DFT results

RPBE predicts that Cd5Se2Te3 (I-4m2) has a ΔHf of -0.52 eV atom⁻¹.
DFT (LDA) gives TaMo3Te8 (P-6m2, #187) (remark: doubtful) a density of states N(E) averaged over approximately EF ± 0.4 eV of 0.267 states/eV per atom.
DFT-PBEsol predicts that Cs2SnBr4Cl2 (I4/mmm, #139) has a frequency of the lowest Γ-point optical mode (negative values denote imaginary frequencies) of 26.93 cm^-1, a mean electronic dielectric constant ε∞ of 3.380 and a static refractive index n(0) averaged over directions of 1.839.
DFT-PBEsol predicts that Ni2GeSi (P21/m, #11) has a V/N of 12.5 Å^3/atom.
DFT-PBEsol predicts that Hf3CN2 (C2/m) (C2/m order with 44% unlike pairs) has a ΔHf of -1.69 eV atom⁻¹.
PW91 predicts that Li2CuAs (Fm-3m, #225) (at the lattice parameters of Li2NaAs) has a computed energy band gap of 0.00 eV.
DFT (LDA) gives MgY2Ge2 (P4/mbm, #127) (biaxial ε∥ = +3%, (100) plane) a V/N of 22.0 Å^3/atom.
PBE+D3(BJ) gives zirconium diselenide (P21/c, #14) a V/N of 22.5 Å^3/atom.
DFT-PBEsol gives Ta3Nb2C5 (Cm, #8) (uniaxial [001] strain of +0.5%) an a-axis length of 12.56 Å, a lattice parameter b of 3.024 Å, a lattice parameter c of 5.995 Å, a theoretical density of 11.54 g/cm³, a mean nearest-neighbour distance of 2.251 Å and a shortest center-to-vertex distance in the Ta coordination polyhedron of 2.242 Å.
LAK gives MnHg3 (P4/mmm, #123) (remark: doubtful: it includes the strain energy of another functional's geometry) a ΔHf of 0.49 eV atom⁻¹.
DFT-PBEsol gives a two-dimensional structure of MoSTe (uniaxial strain of +1% parallel to the shortest primitive vector) (remark: doubtful) an E_vac − E_VBM of 5.78 eV.
MACE-MPA-0 (machine-learned potential) predicts that Mg4SnSiO8 (F-43m, #216) (biaxial ε∥ = +1.5%, (001) plane) has a strain energy Es of 3.464 meV per atom and an average of the two in-plane principal stresses (tension taken as positive) of 3.336 GPa.
DFT-PBEsol predicts that hexagonal cadmium selenide ([11-20]–[1-100] shear strain: +0.75%) (remark: without LO-TO splitting) has a top zone-centre optical mode of 190 cm^-1.
AM05 predicts that Cd2Mg2S3Te (Pmmm, #47) has a V/N of 21.1 Å^3/atom.
DFT-r2SCAN gives CsNaF2 (R-3m, #166) a computed energy band gap of 6.25 eV.
DFT-PBEsol predicts that LaYB6C6 (R3m) has a V/N of 9.7 Å^3/atom.